compound, case, functional, remark, vibrational frequency in the harmonic approximation [cm⁻¹]
clean Si(111)-2×2 with adatoms, "band of the wag of SiH2 bonded to two Si (one mode per cell) at the reacting site after the step Si2H6(g) → Si2H5* + H* (at an adatom and the nearest rest atom (bare Si and bare Si)), computational cell 1.5 nm² in area", GGA-PBEsol, the product may have lower forms, 645
OH-terminated amorphous SiO2 (4.1 OH nm⁻²), "band of the symmetric N-C stretch of CH3 bonded to N (mixed with the rock of CH3 bonded to N; one mode per cell) at the reacting site before the step O-H* + O-SiMe2(NMe2)* → (O)2SiMe2* + HNMe2 (earlier: SiMe2(NMe2)2 binds at O-H and loses NMe2 as HNMe2), computational cell 1.5 nm² in area", rev-vdW-DF2, "such values missed their lab check in r2SCAN+rVV10; one small patch, and a learned potential made the glass", 936